Simulation summary

hafnium rhenium nitride (HfReN) (P4/nmm)
functional: r²SCAN
cell volume per atom: 12.7 Å³/atom

CsH₃P₂O₆ (P1̄)
functional: r²SCAN
cell volume per atom: 14.3 Å³/atom

PdPt2In2Ga (Cmmm)
functional: r2SCAN+rVV10
cell volume per atom: 19.4 Å³/atom

Sn₂OS (P4/nmm)
functional: optB86b-vdW
ρ_calc: 5.36 g/cm^3
ΔE vs. competing phases: 57 meV per atom